Computed values

BLYP predicts that intermetallic VRuPt2 (P4/mmm, No. 123) has a calculated bandgap of 0.00 eV.
r2SCAN+rVV10 predicts that As2S2Te (R3m, No. 160) (in the unit cell of Sb2S2Te) has a calculated bandgap of 0.52 eV.
r2SCAN+SOC gives intermetallic YLuAl6 (P-6m2, No. 187) a calculated bandgap of 0.00 eV.
TASK gives lanthanum aluminum tantalum oxide (LaAlTa2O8) (P2/m, No. 10) a calculated bandgap of 3.61 eV.
DFT-HSE06 predicts that intermetallic Ni2CuZn (C2/m, No. 12) has a calculated bandgap of 0.00 eV.
DFT-HSE06 predicts that Ba2ClN (R-3m, No. 166) has a calculated bandgap of 1.96 eV.
As measured, CdCu2S4Sn (I-42m) at ambient pressure has a band gap of 1.37 eV. TASK predicts that stannite CdCu2S4Sn (1.5 GPa) has a calculated bandgap of 0.92 eV.
DFT-r2SCAN gives Nb2Ru (P-3m1) (at 6 GPa) a calculated bandgap of 0.00 eV.